First-principles data

cubic Mo₃Sc(100) slab [Pm-3n]
functional: r²SCAN
work function: 3.71 eV